Computed values

Calculations on Mg diffusion along the Σ9 (221)[1-10] symmetric tilt grain boundary in fcc Cu with DFT-PBEsol (remark: the same calculation in r2SCAN missed its lab check) yield a vacancy-mediated migration barrier of substitutional Mg on Cu sites along [1-10], as an Mg–vacancy pair of 0.84 eV and a vacancy-mediated migration barrier of substitutional Mg on Cu sites along [11-4], as an Mg–vacancy pair of 1.34 eV.